Computed values

HfTi3O8 [C2/m] by DFT (PBE) => harmonic average of the effective mass of holes over crystal directions 2.434 m0
Cd2Zr2P3Cl3 [C2/m], ε_[001] = +2%, uniaxial by PET-OMAD-S+D3(BJ) (machine-learned potential) => E(ε) − E(0) 2.356 meV per atom, uniaxial stress σ (positive in tension) 1.676 GPa
Ba2TiPbO6 [Amm2] by HSE06 hybrid DFT => theoretical Eg^dir 2.275 eV
Mn2AsP2 [P6_3/mmc] by rev-vdW-DF2 => DOS near EF (about ±0.2 eV) 0.732 states/eV per atom